{"formula": "cyclo-C(CH3)CH2CH2CH2CH2 adsorbed on Rh(211)", "xc": "rev-vdW-DF2", "remark": "this method missed its lab check", "formation energy (against CH4(g) and H2(g)) [eV]": 3.44}
{"formula": "surface-bound AlH(CH3)2Cl on aluminum-terminated Al3Ta(110)", "xc": "rev-vdW-DF2", "remark": "this method missed its lab check", "formation energy (against Al(s), CH4(g), HCl(g) and H2(g)) [eV]": -1.36}